{"formula": "monoclinic zirconium dioxide", "sg": "P2_1/c", "case": "Cl-for-O substitution neighboring a Sc-for-Zr substitution, lowest-energy structure taken separately for each charge", "xc": "HSE06", "remark": "the supercell may bias an open shell's anisotropy; unreliable, as a carrier is only weakly bound; not checked against measurements", "transition level above the valence band top at a hydrostatic volume change of -1.5% (0/-1) [eV]": 5.062, "transition level above the valence band top at a hydrostatic volume change of +1.5% (0/-1) [eV]": 5.011, "transition level above the valence band top at +2% biaxial strain in the (001) plane (0/-1) [eV]": 4.959, "transition level above the valence band top at -1% strain under uniaxial stress along [100] (0/-1) [eV]": 5.068, "transition level above the valence band top at +1% strain under uniaxial stress along [100] (0/-1) [eV]": 4.981}
{"formula": "elementary step CH3CH2OH* + * → CH3CHOH* + H* on Pt(111)", "xc": "optB88-vdW//rev-vdW-DF2", "remark": "not checked against measurements", "reaction energy (each species adsorbed separately) [eV]": -0.20}
{"formula": "Ni-doped Σ13 (431)[-111] symmetric tilt grain boundary in bcc Mo", "case": "one solute per 1.01 nm² of boundary area", "xc": "RPBE", "remark": "the same calculation in r2SCAN missed its lab check", "segregation energy from a substitutional site in bulk Mo (negative if bound) (most stable site) [eV]": -0.90}
{"formula": "gaseous Ru(dmbd)(CO)", "case": "name: carbonyl(2,3-dimethylbutadiene)ruthenium", "xc": "binary-encounter-Bethe (BEB) theory on G0W0 levels//ωB97X-D3(BJ)", "remark": "not checked against measurements", "total electron-impact ionization cross section at 50 eV [Å²]": 26.0, "total electron-impact ionization cross section at 70 eV [Å²]": 27.3, "total electron-impact ionization cross section at 100 eV [Å²]": 26.5, "total electron-impact ionization cross section at 200 eV [Å²]": 21.1, "total electron-impact ionization cross section at 500 eV [Å²]": 12.4, "total electron-impact ionization cross section at 1000 eV [Å²]": 7.56}
{"formula": "gaseous CF3I", "case": "name: trifluoroiodomethane", "xc": "binary-encounter-Bethe (BEB) theory on G0W0 levels//ωB97X-D3(BJ)", "remark": "not checked against measurements", "electron energy at the peak of the ionization cross section [eV]": 86}
{"formula": "α-cristobalite SiO2(101) slab bearing 4.9 single silanols (≡Si-OH) per square nanometer of surface", "case": "band of the O-H stretch of hydrogen-bonded OH bonded to Si (the higher in wavenumber of 2 such; one mode per cell) at the reacting site after the step O-H* + SiMe3(NC4H8) → O-SiMe2(NC4H8)* + CH4, A_cell = 1.6 nm²", "xc": "r²SCAN+rVV10", "remark": "such values missed their lab check in r2SCAN+rVV10; the product may have lower forms", "harmonic wavenumber [cm-1]": 3550, "harmonic wavenumber with D in place of H [cm-1]": 2588}
{"formula": "the gas-phase reaction SnH3Ph → SnH3 + Ph", "xc": "a collision-limit estimate on PBE0-D3(BJ)", "remark": "not checked against measurements", "log10 of an upper bound on the high-pressure rate constant in s⁻¹ (200 °C)": -16.3, "log10 of an upper bound on the high-pressure rate constant in s⁻¹ (300 °C)": -10.3, "log10 of an upper bound on the high-pressure rate constant in s⁻¹ (400 °C)": -6.1}
{"formula": "hydroxylated monoclinic HfO2 (001) facet with 7.6 μ-OH groups per nm²", "case": "C atom (in C4H13HfN2O; bonded to 3 H and N; one of 4 alike) of the adsorbed product of the step O-Hf(NMe2)3* + H2O → O-Hf(NMe2)2(OH)* + HNMe2 (earlier: Hf(NMe2)4 binds at O-H and loses NMe2 as HNMe2), θ = 0.95 nm⁻²", "xc": "PBEsol ΔSCF on r²SCAN+rVV10 geometries", "remark": "its lab check passed, but had no case like this; the product may have lower forms", "core-level C 1s binding energy (from the vacuum level of the adsorbate-free surface, calibrated to one measured line) [eV]": 290.51}